Within r²SCAN, Tl2Te3O7 (P-1) is found to have a static permittivity of 19.8.
Within r²SCAN, CdHfO3 (Pnma) is found to have a lattice thermal conductivity in its best direction at 300 K by the Boltzmann equation in r2SCAN of 3.73 W/(m K).